Simulation summary

Within r2SCAN, a (211) slab of MgCu2-type Fe2Zr is found to have an E_vac − EF of 3.8 eV.
A (110) slab of Ni5InAl4 intermetallic (P4/mmm) (no spin) was studied in r2SCAN, where its E_vac − EF equals 4.7 eV.